formula, space group, case, method, result
CrPS3Te, C2/m, "sheet, 2 layers", r2SCAN+rVV10, mean nearest-neighbour distance 2.173 Å; distance between the outermost atomic planes 9.915 Å; mean layer spacing 6.294 Å
Mg2Sn5(100), P4/mbm, thickness t = 10.4 Å, r²SCAN, mean nearest-neighbour distance 3.051 Å; geometric slab thickness excluding atomic radii 9.490 Å; minimum distance between any two atoms 3.005 Å
Cd3S2Te(010), Fdd2, thickness t = 12.8 Å, HSE, mean nearest-neighbour distance 2.562 Å; geometric slab thickness excluding atomic radii 11.35 Å; minimum distance between any two atoms 2.462 Å
MgTiAu4(010), Cmmm, thickness t = 8.6 Å, r²SCAN, mean nearest-neighbour distance 2.780 Å; minimum distance between any two atoms 2.749 Å
CrIr5(10-10), P-62m, thickness t = 12.2 Å, GGA-PBEsol, mean nearest-neighbour distance 2.586 Å; geometric slab thickness excluding atomic radii 10.59 Å; minimum distance between any two atoms 2.548 Å
BeZnTe2(010), Pmc2_1, thickness t = 21.4 Å, HSE, mean nearest-neighbour distance 2.495 Å; geometric slab thickness excluding atomic radii 19.43 Å; minimum distance between any two atoms 2.438 Å
Ag3Cu2Al3(11-20), R3m, thickness t = 7.1 Å, r²SCAN, mean nearest-neighbour distance 2.592 Å; geometric slab thickness excluding atomic radii 5.692 Å; minimum distance between any two atoms 2.391 Å
cesium hexachlorocerate(IV), Fm-3m, "(111) surface plane, thickness t = 12.2 Å", HSE, mean nearest-neighbour distance 2.854 Å; geometric slab thickness excluding atomic radii 9.224 Å; minimum distance between any two atoms 2.595 Å
Mg2RhAu(110), P4/mmm, thickness t = 11.4 Å, r²SCAN, mean nearest-neighbour distance 2.689 Å; geometric slab thickness excluding atomic radii 9.212 Å; minimum distance between any two atoms 2.599 Å
In4SnTe5, I4/mmm, "(110) surface, 12.4 Å film", r²SCAN, mean nearest-neighbour distance 3.039 Å; geometric slab thickness excluding atomic radii 9.861 Å; minimum distance between any two atoms 2.977 Å
KLi2SbSe4(100), I-42m, thickness t = 10.5 Å, HSE, mean nearest-neighbour distance 2.610 Å; geometric slab thickness excluding atomic radii 9.952 Å; minimum distance between any two atoms 2.455 Å
OsBiSe, P21/c, "(010) surface, 16.0 Å film", r²SCAN, mean nearest-neighbour distance 2.522 Å; geometric slab thickness excluding atomic radii 14.89 Å; minimum distance between any two atoms 2.352 Å